Calculated properties

Q: What does r2SCAN on HSE06 geometries give for a defect pair of Sr substituting for Hf and Sr substituting for Hf in polar orthorhombic HfO<sub>2</sub> (Pca2<sub>1</sub>, #29) (charge 0, spin 1, about C1 symmetry, nucleus: Sr with 8 O at 2.31 to 3.09 Å, part of the defect, 3.35 Å from the atom with the most spin) (remark: the electron may be partly the host's own; the isotropic part lacks core polarization)?
A: The strontium-87 Fermi-contact hyperfine coupling is 0.10 MHz and the axial hyperfine constant b(⁸⁷Sr) (with A∥ = a + 2b) is -0.03 MHz.

Q: What does DD-PBE0 on HSE06 geometries give for Rh substituting for Ti in tetragonal O<sub>3</sub>SrTi (I4/mcm, #140) (charge 0, spin 1/2, about C1 symmetry, nucleus: Sr with 12 O at 2.64 to 2.88 Å, 3.36 Å from the atom with the most spin) (remark: some of the distortion may be the host's own; the isotropic part lacks core polarization)?
A: The strontium-87 Fermi-contact hyperfine coupling is -0.61 MHz and the axial hyperfine constant b(⁸⁷Sr) (with A∥ = a + 2b) is -0.21 MHz.